Computed values

reaction MoCp(CO)2(NO)* + O* → MoCp(CO)(NO)* + CO2* on Mo(321) precovered with 10.8 O per nm², A = 1.67 nm²; rev-vdW-DF2 (remark: this method missed its lab check on clean surfaces' barriers; the barrier may be too high, as the path starts above the reactants' lowest state; the layer rearranges into a higher form than its reference, and a lower one may exist); Ea relative to separately adsorbed reactants: 2.96 eV
reaction Ru(Cp)* + H* → Ru* + CpH* on Al/Ru-terminated RuAl(110); RPBE//rev-vdW-DF2 (remark: only an estimate, as no saddle converged); Ea relative to separately adsorbed reactants: 2.90 eV
the reaction Ru(CH2CHCHCH2)(CO)3* + O* → Ru(CH2CHCHCH2)(CO)2* + CO2* on Ru(0001) precovered with 10.1 O per nm², 1.59 nm² cell; rev-vdW-DF2 (remark: this method missed its lab check on clean surfaces' barriers; a ligand is bound by another atom than usual; the barrier may be too high, as the path starts above the reactants' lowest state; the barrier may be too low, as DFT didn't follow the whole path; a lower path may have been missed); Ea relative to separately adsorbed reactants: 1.97 eV
reaction CuI* + H* → Cu* + HI* on Al-terminated θ-CuAl2(001) precovered with 19.2 H per nm², A = 1.46 nm²; r2SCAN+rVV10//rev-vdW-DF2 (remark: the same calculation in rev-vdW-DF2 missed its lab check on clean surfaces' barriers; the layer rearranges into a higher form than its reference, and a lower one may exist; the path's real top is probably higher; only an estimate, as no saddle converged); Ea relative to separately adsorbed reactants: 2.04 eV
the reaction Ir(cod)(Cp)* + H* → Ir(cod)* + CpH* on Ir(211) precovered with 5.5 H per nm², 1.82 nm² cell, cod: 1,5-cyclooctadiene; rev-vdW-DF2 (remark: this method missed its lab check on clean surfaces' barriers; an adsorbate's ring lies on the surface, and has nearly left its metal; the barrier may be far too high, as the path may not begin at the reactant's lowest pose; the path may rise further; the barrier may be too low, as DFT didn't follow the whole path; only an estimate, as no saddle converged); Ea relative to separately adsorbed reactants: 1.59 eV
reaction Co(acac)2* + H* → Co(acac)* + Hacac* on Si-terminated CoSi2(111) precovered with 8.1 H per nm², 1.49 nm² cell, Hacac: acetylacetone (enol), acac: acetylacetonate; r2SCAN+rVV10//rev-vdW-DF2 (remark: the same calculation in rev-vdW-DF2 missed its lab check on clean surfaces' barriers; the layer has a lower arrangement that the search missed; the barrier may be too high, as the path starts above the reactants' lowest state; DFT didn't follow the whole path); Ea relative to separately adsorbed reactants: 1.27 eV
reaction Ni(CH2CHCH2)(Cp)* + H* → Ni(CH2CHCH2)* + CpH* on Ni/Si-terminated NiSi(111) precovered with 2.6 H per nm², A = 1.16 nm²; r2SCAN+rVV10//rev-vdW-DF2 (remark: the same calculation in rev-vdW-DF2 missed its lab check on clean surfaces' barriers; the layer rearranges into a higher form than its reference, and a lower one may exist; DFT didn't follow the whole path); Ea relative to separately adsorbed reactants: 0.98 eV
reaction MoH2Cp2* + H* → MoH2(Cp)* + CpH* on Mo/Si-terminated tetragonal MoSi2(110); optB88-vdW//rev-vdW-DF2 (remark: the same calculation in rev-vdW-DF2 missed its lab check; only an estimate, as no saddle converged); Ea relative to separately adsorbed reactants: 0.93 eV